Simulation summary

bare TiN(100), reaction MoOCl4 → MoOCl3* + Cl* at a full inhibitor layer of 3-hexyne (bound by hexyne → C6H9* + ½ H2; 2.8 per nm²), less one molecule per cell,, 1.78 nm² cell, gas at 10 Pa by transition-state theory on optB88-vdW//r²SCAN+rVV10 (remark: not checked against measurements; its electronic state is in doubt; with estimated vibrations) -> activation energy of the reaction from the adsorbed state, from the local Arrhenius slope at 400 °C 0.59 eV, log10 of the first-order rate constant for reaction of the adsorbed species, in s⁻¹, at 400 °C 8.8, log10(k_−1/s⁻¹) for the reverse step at 400 °C 11.2, base-10 logarithm of the per-site forward rate in s⁻¹ at 400 °C, assuming no reverse reaction 4.1
bare ruthenium(10-10), reaction HfCl4 → HfCl4* (between the inhibitors) at a full inhibitor layer of (dimethylamino)trimethylsilane (bound by SiMe3(NMe2) → SiC5H14N* + ½ H2; 2.2 per nm²), lateral cell area 0.92 nm², under 10 Pa of gas by transition-state theory on rev-vdW-DF2//r²SCAN+rVV10 (remark: not checked against measurements; from a constrained structure, not a true saddle; its electronic state is in doubt; r2SCAN+rVV10's magnetism here may be an artefact; the top may be a constrained point on the way into the layer; with estimated vibrations) -> activation energy of the reaction from the adsorbed state, from the local Arrhenius slope at 250 °C 0.49 eV, log10 of the first-order rate constant for reaction of the adsorbed species, in s⁻¹, at 250 °C 8.8, log10(k_−1/s⁻¹) for the reverse step at 250 °C -4.9, log10 of the reaction probability at 250 °C -2.8
amorphous SiO2 with 4.1 F per nm², reaction RuCp2 → Ru(C5H5)* + C5H5* (opening one of the surface's Si-O bonds; RuCp2 = bis(cyclopentadienyl)ruthenium), 1.45 nm² cell, gas at 10 Pa by transition-state theory on HSE06-D3(BJ)//r²SCAN+rVV10 (remark: r2SCAN+rVV10 missed its lab check on sticking probabilities; one patch of a glass that a learned potential made; the slab has a lower form) -> activation energy of the reaction from the adsorbed state, from the local Arrhenius slope at 250 °C 3.48 eV, log10 of the first-order rate constant for reaction of the adsorbed species, in s⁻¹, at 250 °C -21.0, log10(k_−1/s⁻¹) for the reverse step at 250 °C 11.2, base-10 logarithm of the per-site forward rate in s⁻¹ at 250 °C, assuming no reverse reaction -27.1
bare tungsten(110), reaction MoO2(acac)2 → C10H13MoO6* + H* (by C-H scission; MoO2(acac)2 = bis(acetylacetonato)dioxomolybdenum) at a full inhibitor layer of aniline (bound by aniline → C6H6N* + ½ H2; 2.7 per nm²), less one molecule per cell,, lateral cell area 1.48 nm², under 10 Pa of gas by transition-state theory on rev-vdW-DF2//r²SCAN+rVV10 (remark: not checked against measurements; with estimated vibrations) -> activation energy of the reaction from the adsorbed state, from the local Arrhenius slope at 250 °C 0.91 eV, log10 of the first-order rate constant for reaction of the adsorbed species, in s⁻¹, at 250 °C 4.3, log10(k_−1/s⁻¹) for the reverse step at 250 °C 6.6, log10 of the reaction probability at 250 °C 0.0
bare copper(111), reaction [C2H3O2]* + CoCp(CO)2 → [C2H3O2]Co(C5H5)(CO)* + CO (CoCp(CO)2 = dicarbonyl(cyclopentadienyl)cobalt) at a full inhibitor layer of acetic acid (bound by AcOH → C2H3O2* + ½ H2; 6.7 per nm²), lateral cell area 1.48 nm², under 10 Pa of gas by transition-state theory on r²SCAN+rVV10 (remark: not checked against measurements; its electronic state is in doubt; with estimated vibrations) -> activation energy of the reaction from the adsorbed state, from the local Arrhenius slope at 250 °C 1.67 eV, base-10 logarithm of the Arrhenius A factor for reaction from the adsorbed precursor state in s⁻¹ at 250 °C 12.6, log10 of the first-order rate constant for reaction of the adsorbed species, in s⁻¹, at 250 °C -3.5, log10(k_−1/s⁻¹) for the reverse step at 250 °C 12.6, log10 of the reaction probability at 250 °C -17.5
amorphous HfO2 with 6.7 OH per nm², reaction [C4H9S]* + HfCp(OMe)3 → OMe* + [C4H9S]Hf(C5H5)(OMe)2 (HfCp(OMe)3 = (cyclopentadienyl)trimethoxohafnium) at a full inhibitor layer of butanethiol (bound by BuSH + OH* → C4H9S* + H2O; 3.3 per nm²), 1.19 nm² cell, gas at 10 Pa by transition-state theory on rev-vdW-DF2//r²SCAN+rVV10 (remark: not checked against measurements; from a constrained structure, not a true saddle; one patch of a glass that a learned potential made; with estimated vibrations) -> activation energy of the reaction from the adsorbed state, from the local Arrhenius slope at 250 °C 0.47 eV, log10 of the first-order rate constant for reaction of the adsorbed species, in s⁻¹, at 250 °C 2.8, log10 of the reaction probability at 250 °C -10.4
a-Si3N4 with an areal density of 4.3 per nm² for NH2 and 4.3 per nm² for NH, reaction C8H18O3P* + H2O → OctPO3H2 + OH* at a full inhibitor layer of octylphosphonic acid (bound by OctPO3H2 + NH2* → PC8H18O3* + NH3; 4.3 per nm²), lateral cell area 1.16 nm², under 10 Pa of gas by transition-state theory on HSE06-D3(BJ)//r²SCAN+rVV10 (remark: r2SCAN+rVV10 missed its lab check on layers' densities and losses; its edge-sharing tetrahedra may be unusually reactive; one patch of a glass that a learned potential made; the slab has a lower form) -> activation energy of the reaction from the adsorbed state, from the local Arrhenius slope at 250 °C 1.15 eV, log10 of the first-order rate constant for reaction of the adsorbed species, in s⁻¹, at 250 °C 2.2, log10(k_−1/s⁻¹) for the reverse step at 250 °C 3.8, Arrhenius-form activation energy for release of the gaseous product from the surface at 250 °C 1.88 eV, decadic logarithm of the rate constant for release of the gaseous product from the surface in s⁻¹ at 250 °C 3.8, log10 of the reaction probability at 250 °C -14.4
clean, unfunctionalized surface of amorphous Al2O3, reaction [C6H6N]* + HfCl4 → Cl* + [C6H6N]HfCl3 at a full inhibitor layer of aniline (bound by aniline → C6H6N* + H*; 2.7 per nm²), lateral cell area 1.11 nm², under 10 Pa of gas by transition-state theory on HSE06-D3(BJ)//r²SCAN+rVV10 (remark: not checked against measurements; from a constrained structure, not a true saddle; one patch of a glass that a learned potential made; the products lie above the transition state; with estimated vibrations) -> activation energy of the reaction from the adsorbed state, from the local Arrhenius slope at 250 °C 0.80 eV, log10 of the first-order rate constant for reaction of the adsorbed species, in s⁻¹, at 250 °C 5.4, log10 of the reaction probability at 250 °C -2.1